- rutile-type FeO₂: DFT (r2SCAN) density 4.94 g cm⁻³, ΔE vs. competing phases -11 meV per atom, crystal binding energy relative to isolated atoms 4.87 eV per atom
- zinc iridium selenide ZnIr₂Se₄ in Fd3̄m: DFT (r2SCAN) density 8.79 g cm⁻³, ΔE vs. competing phases 24 meV per atom, crystal binding energy relative to isolated atoms 4.17 eV per atom
- intermetallic Ba₂Pt₂Cd in Immm: DFT-PBE density 9.24 g cm⁻³, crystal binding energy relative to isolated atoms 3.77 eV per atom, D(E_F) 0.68 per eV per atom
- copper zinc sulfide CuZnS₂ in P4̄m2: DFT (r2SCAN) density 4.36 g cm⁻³, ΔE vs. competing phases 26 meV per atom, crystal binding energy relative to isolated atoms 3.43 eV per atom, D(E_F) 0.47 per eV per atom
- tetragonal NdVO₄: DFT (r2SCAN) density 4.93 g cm⁻³
- rubidium tin oxide Rb₂Sn₂O₃ in P2₁: r2SCAN+rVV10 density 4.45 g cm⁻³, crystal binding energy relative to isolated atoms 4.03 eV per atom
- magnesium fluoride MgF₂ in Pnma: DFT (r2SCAN) density 2.97 g cm⁻³, ΔE vs. competing phases 60 meV per atom, crystal binding energy relative to isolated atoms 4.93 eV per atom [expt.: MgF2 (P42/mnm): cohesive energy = 363.7 kcal/mol (298 K); MgF2 (sellaite, P42/mnm): density = 3.1 g/cm³]
- SnGe₂O₆ in P4₂/mnm: r2SCAN+rVV10 density 6.56 g cm⁻³, ΔE vs. competing phases 36 meV per atom, crystal binding energy relative to isolated atoms 5.07 eV per atom
- intermetallic Tb₅Ni₂Bi in I4/mcm: DFT (r2SCAN) density 9.34 g cm⁻³, ΔE vs. competing phases 21 meV per atom, D(E_F) 0.78 per eV per atom
- intermetallic Zr₃Ga₂ in P4/mbm: DFT (r2SCAN) density 6.86 g cm⁻³, ΔE vs. competing phases -10 meV per atom, crystal binding energy relative to isolated atoms 5.17 eV per atom, D(E_F) 0.66 per eV per atom
- MnHfN2 in P2/c: DFT (r2SCAN) density 9.46 g cm⁻³, crystal binding energy relative to isolated atoms 6.08 eV per atom
- Pb2Bi2O2S3 in C2/m: r2SCAN+rVV10 density 7.92 g cm⁻³, ΔE vs. competing phases 29 meV per atom, crystal binding energy relative to isolated atoms 3.80 eV per atom